Computed values

orthorhombic uranium borocarbide (UBC) (Pnma), compare: structure | DFT-PBEsol | volume calculated with the PBEsol functional 11.49 Å³ per atom | E_f (PBEsol) -0.417 eV atom⁻¹ | PBEsol max. site moment 0.00 μ_B